{"compound": "MnNiSb2", "space_group": "P-3m1", "method": "r2SCAN", "remark": "not the ground state", "density of states within about 0.2 eV of the Fermi level [states/eV per atom]": 0.602, "mean Fermi velocity [10⁵ m/s]": 4.933, "spin polarisation near the Fermi level [%]": -35.59, "shear modulus (Hill average) [GPa]": 38.81, "Young's modulus (Hill average) [GPa]": 100.2, "elastic constant C11 [GPa]": 125.3}
{"compound": "Sc₂ZrPd", "space_group": "P4/mmm", "system": "(001) in-plane biaxial strain of -0.5%", "method": "LDA", "remark": "doubtful: the average over energy may be far from the value at the Fermi level itself, and can even change the other way", "density of states within about 0.2 eV of the Fermi level [states/eV per atom]": 1.165}
{"compound": "La₄Rh₄InPb", "space_group": "C2/m", "method": "WC", "density of states within about 0.2 eV of the Fermi level [states/eV per atom]": 0.736}
{"compound": "Ta₂NbB₆", "space_group": "R3̄m", "method": "rev-vdW-DF2", "density of states within about 0.2 eV of the Fermi level [states/eV per atom]": 0.337}
{"compound": "YGe3", "space_group": "Cmcm", "system": "at 2 GPa", "method": "LDA", "density of states within about 0.2 eV of the Fermi level [states/eV per atom]": 0.304}
{"compound": "Mg₄CuGa", "space_group": "I422", "system": "at 2 gigapascals", "method": "HSE06", "density of states within about 0.2 eV of the Fermi level [states/eV per atom]": 0.318}
{"compound": "NiAu₃InBi", "space_group": "P3m1", "method": "r2SCAN", "density of states within about 0.2 eV of the Fermi level [states/eV per atom]": 0.365}
{"compound": "Pt₂Zn₄AlSi", "space_group": "P6̄m2", "method": "PBEsol", "density of states within about 0.2 eV of the Fermi level [states/eV per atom]": 0.160}
{"compound": "SnBi₂O₆", "space_group": "P3̄1m", "system": "at 7.5 gigapascals", "method": "PBEsol", "density of states within about 0.2 eV of the Fermi level [states/eV per atom]": 0.330}
{"compound": "LuOs2Ge2", "space_group": "I4/mmm", "method": "HSE06", "density of states within about 0.2 eV of the Fermi level [states/eV per atom]": 0.427}
{"compound": "RhCu₄Al₅", "space_group": "C2/m", "method": "PBEsol", "density of states within about 0.2 eV of the Fermi level [states/eV per atom]": 0.275}
{"compound": "ordered ZrSb₀.₅P₀.₅", "space_group": "P6₃/mmc", "method": "HSE06", "density of states within about 0.2 eV of the Fermi level [states/eV per atom]": 0.205}
{"compound": "TaNb2W4Cr", "space_group": "R-3m", "method": "LDA", "density of states within about 0.2 eV of the Fermi level [states/eV per atom]": 0.546}
{"compound": "Ti₃C₂N", "space_group": "Immm", "system": "at 9 gigapascals", "method": "vdW-DF3-opt2", "density of states within about 0.2 eV of the Fermi level [states/eV per atom]": 0.258}
{"compound": "Ca3ZnO", "space_group": "Pm-3m", "method": "PBEsol", "density of states within about 0.2 eV of the Fermi level [states/eV per atom]": 0.667, "elastic constant C44 [GPa]": 42.07}
{"compound": "B2 PtZr", "method": "AM05", "density of states within about 0.2 eV of the Fermi level [states/eV per atom]": 1.043, "mean Fermi velocity [10⁵ m/s]": 5.450}